Computed values

Compound & Space group & System & Method & DOS within ~0.4 eV of EF [states/eV per atom] \\
\hline
Ba2Mg3Si4 & P-1 & Al substituting for Si (site 2 of 4), 1 in 16 & PBEsol & 0.290 \\
Sc3In5 & Cmmm & Ga substituting for In (site 3 of 3), 1 in 20 & optPBE-vdW & 0.650 \\
tetragonal LaSc2Zn & #123 & V_La[0], 32-atom cell & r2SCAN & 1.180 \\
hexagonal ScZrCu4Ga2 & #187 & - & PBEsol & 0.449 \\
trigonal Y3ZnAg2 & #164 & - & SCAN & 0.650 \\
cubic Cu3SbSe4 & #215 & P_Se, 1 in 16 & HSE06 & 0.238 \\
monoclinic MnB2 & #12 & - & PBEsol & 0.610 \\
TiTaNbC3 & P3m1 & - & PBEsol & 0.318 \\
hexagonal CaPd2Sn & #194 & Pb_Sn, 1 in 8 & r2SCAN & 0.482 \\
Cu14AlSn & Amm2 & - & r2SCAN & 0.289 \\
NiAs-type AlP & P63/mmc & Bi substituting for Al, 1 in 24 & r2SCAN & 0.142 \\
gamma-MoC & #187 & Lu_Mo, 1 in 18 & BEEF-vdW & 0.353 \\